Q: What does LAK give for a neutral O vacancy (site 4 of 4) in Hf2SnSiO8 (Cmm2) (24-atom cell, from the pure elements) (remark: doubtful: it includes the strain energy of another functional's geometry)?
A: The formation energy is 4.7 eV.

Task: estimate the LDA result for the (010) surface of InGaAlAs3 (Imm2) (10.4 Å film) (remark: doubtful: it includes the strain energy of another functional's geometry).
Answer: surface energy 0.8 J/m²

Task: estimate the PET-OMat-S+D3(BJ) (machine-learned potential) result for a 2D sheet of trigonal ordered In0.5Ga0.5Se (P-3m1, no. 164) (1 layer).
Answer: formation energy -0.4 eV per atom

Q: What does rev-vdW-DF2 give for monoclinic ordered Hf0.75Zr0.25S1.25Se0.75 (Pm, no. 6) (remark: doubtful: it includes the strain energy of another functional's geometry)?
A: The formation energy is -1.7 eV per atom.

Task: estimate the GGA-PBE result for a (100)-oriented surface of monoclinic RuRh5 (C2/m, no. 12) (17.0 Å film) (remark: doubtful: it includes the strain energy of another functional's geometry).
Answer: surface energy 2.3 J/m²

Task: estimate the PBE+D3(BJ) result for hexagonal TaMoS4 (P-6m2, no. 187) (under -1.2% of biaxial strain in the (0001) plane) (remark: doubtful).
Answer: density of states within about 0.4 eV of the Fermi level 0.324 states/eV per atom

Task: estimate the MACE-MPA-0 (machine-learned potential) result for a neutral vacant selenium site (Va_Se) (site 1 of 2) in hexagonal niobium(IV) selenide (P63/mmc, no. 194) (36-atom cell, Nb-rich) (remark: doubtful: it includes the strain energy of another functional's geometry).
Answer: formation energy 0.8 eV

Q: What does GGA-PBEsol give for a slab model of the (110) surface of cesium hexabromoplatinate(IV) (about 8 Å thick, with I for the outermost Br)?
A: The electron affinity is 4.8 eV.